r2SCAN+SOC predicts that ZrSe2 (P6_3mc) (remark: The undoped crystal's own electrons and holes change the coefficient by 10 μV/K or more up to 10¹⁸ per cm³ at 600 K and up to 10¹⁹ at 900 K, and the second set's often at heavier doping and lower temperature too. Those values hang on the gap, and on giving electrons and holes the same relaxation time. r2SCAN usually makes a gap too narrow. HSE06 gives these bands a gap of 0.92 eV) has a undoped conductivity over relaxation time (300 K) of 4.3e-05 ×10¹⁸ per Ω m s. r2SCAN with HSE06 band edges predicts that Cr on Mg's site in AgMgAsO4 (I-4) (in equilibrium with the phases into which the crystal would decompose) (remark: further charges may be stable) has a formation energy with Fermi level at valence band top (charge +2) of -0.85 eV and a formation energy with Fermi level at valence band top (charge +1) of -0.08 eV. r2SCAN+SOC gives PtRhRuNi (I-4m2) a magnetic anisotropy constant of 0.17 MJ/m³ and a magnetic anisotropy energy of 0.055 meV per magnetic atom. r²SCAN gives the 193Ir Mössbauer spectrum of IrRhCa2O6 (C2/m) a quadrupole splitting (Ir) of -0.51 mm/s, a field gradient Vzz (Ir) of -3.04 ×10²¹ V/m² and a field gradient's asymmetry (Ir) of 0.69. r²SCAN gives V3La5O7Se6 (Pmmn) a mean Bader basin volume (La) of 18.8 Å³, a mean Bader basin volume (V) of 9.2 Å³, a mean Bader basin volume (O) of 12.9 Å³ and a mean Bader basin volume (Se) of 27.3 Å³. HSE06+SOC predicts that AuI (P4_2/ncm) has a undoped conductivity over relaxation time (a, 900 K) of 5.1e-05 ×10¹⁸ per Ω m s and a undoped conductivity over relaxation time (c, 900 K) of 3.1e-05 ×10¹⁸ per Ω m s. r²SCAN gives LuKP2O7 (P2_1/c) (at 300 K) a lattice thermal conductivity of 0.86 W/(m K), an isotopically pure lattice thermal conductivity of 0.86 W/(m K), a lattice thermal diffusivity of 0.47 mm²/s and a heat capacity weighted anharmonic linewidth percent of frequency of 4.7. r2SCAN+rVV10 with HSE06 band edges gives I-42d CuAlSe2(110) on Fd-3m Si(110) (remark: not checked against measurements) a conduction offset (film less substrate) of 0.46 eV. r2SCAN+rVV10 with HSE06 band edges gives interstitial Bi in BiInS3 (P21/m) (remark: further charges may be stable) a zero phonon line (hole capture at charge +1) of 1.28 eV, a relaxation energy (hole capture at charge +1) of 0.26 eV, a mean phonon energy (hole capture at charge +1) of 26 meV, an emission peak if radiative (hole capture at charge +1) of 1.02 eV and an emission width at 300 K (hole capture at charge +1) of 0.28 eV. r2SCAN+SOC gives Co3YGeB (P6/mmm) a magnetic anisotropy constant of -0.020 MJ/m³ and a magnetic anisotropy energy of -0.0032 meV per magnetic atom. r²SCAN gives NaRbN4 (I4_1/amd) an energy above hull of 25 meV/atom. r²SCAN gives the 197Au Mössbauer spectrum of BaAuF6 (C2/m) a quadrupole splitting (Au) of -1.15 mm/s, a field gradient Vzz (Au) of -10.9 ×10²¹ V/m² and a field gradient's asymmetry (Au) of 0.00. r2SCAN with HSE06's shift predicts that amorphous Ge7Te54S39 has a calculated Tauc gap of 0.907 eV and a refractive index at 1550 nm of 3.388. r²SCAN predicts that the 193Ir Mössbauer spectrum of Ir4Rh5Cr4 (I4/m) has a quadrupole splitting (Ir) of 0.28 mm/s, a field gradient Vzz (Ir) of 1.76 ×10²¹ V/m² and a field gradient's asymmetry (Ir) of 0.48. r2SCAN+SOC gives PtNi3 (Pmm2) a magnetic anisotropy energy of 0.17 meV per magnetic atom and a magnetic anisotropy field of 6.6 T. r2SCAN+SOC gives holes in AlZnAgF6 (P-31c) (remark: The holes are so heavy that they may hop rather than move in bands, which the calculation assumes) a highest power factor over relaxation time (300 K) of 16 ×10¹⁰ W/(m K² s). r2SCAN+SOC predicts that YCoB2 (Pnma) has an orbital moments (spins along c, Co) of 0.029 μB. r2SCAN with HSE06 band edges predicts that an O interstitial in TiO2-B has a transition level above valence band (+3/+2) of 0.91 eV. r2SCAN with HSE06 band edges gives a N antisite on the C site in Al5C3N (P6_3mc) (site 2a at 0 0 0.1, in the growth that favours it most) (remark: further charges may be stable) a formation energy with Fermi level at valence band top (charge +1) of -1.14 eV. r²SCAN predicts that Al2Ir2Ca (P4/mbm) has a field gradient Vzz (Ir) of -36.2 ×10²¹ V/m² and a field gradient's asymmetry (Ir) of 0.33. r2SCAN with HSE06 band edges predicts that a Mo substitutional on vanadium in ε-V4Ag2O11 (site 4i at 0.15 0 0.15, in equilibrium with the phases into which the crystal would decompose) (remark: further charges may be stable) has a formation energy with Fermi level in mid gap of -0.65 eV. HSE06 gives FeI2 (C2/m) a calculated layer band gap of 2.98 eV. r²SCAN predicts that the 193Ir Mössbauer spectrum of Ti4Ir2In5 (P2/m) has a quadrupole splitting (Ir) of 3.72 mm/s, a field gradient Vzz (Ir) of 22.0 ×10²¹ V/m² and a field gradient's asymmetry (Ir) of 0.78. G0W0 from r2SCAN predicts that Cu2SrO2 (I4_1/amd) (on the r2SCAN structure) has a calculated least direct gap of 3.25 eV. In the lab, Cu2SrO2 (I41/amd) shows an optical gap of 3.3 eV (tetragonal, direct, approximate). r2SCAN+rVV10 gives IrAg2KBr8 (P-1) a field gradient Vzz (Ag) of -1.59 ×10²¹ V/m². r²SCAN predicts that AcHfIrO6 (P312) has a field gradient Vzz (Ir) of 21.7 ×10²¹ V/m², a field gradient's asymmetry (Ir) of 0.08, a quadrupole coupling size (Ir) of 429 MHz and a highest NQR line (Ir) of 215 MHz. r²SCAN predicts that the 197Au Mössbauer spectrum of Au2PdNa6 (R-3m) has a quadrupole splitting (Au) of -2.27 mm/s, a field gradient Vzz (Au) of -21.4 ×10²¹ V/m² and a field gradient's asymmetry (Au) of 0.00. GW (G0W0 from HSE06) gives In2AgAsS2 (I-4m2) a calculated least direct gap of 1.15 eV, a calculated band gap with spin-orbit coupling of 1.13 eV and a calculated least direct gap with spin-orbit coupling of 1.13 eV. r²SCAN gives Au2Ba3 (R-3c) a field gradient Vzz (Au) of 1.11 ×10²¹ V/m² and a field gradient's asymmetry (Au) of 0.00. r2SCAN+U gives RhCuCaO4 (C2/c) a net moment of 0.3 μB per atom. r2SCAN+U predicts that Mn2FeWO6 (P1) has a rms displacement at 298 K (Mn, a) of 0.081 Å, a rms displacement at 298 K (Mn, b) of 0.083 Å, a rms displacement at 298 K (Mn, c) of 0.097 Å, a rms displacement at 298 K (Fe, a) of 0.073 Å, a rms displacement at 298 K (Fe, b) of 0.076 Å and a rms displacement at 298 K (Fe, c) of 0.085 Å. r²SCAN gives Ca(HF2)2 (Fddd) (at 300 K) a median free path (heat carriers) of 4.9 nm and a median lifetime (heat carriers) of 1.9 ps.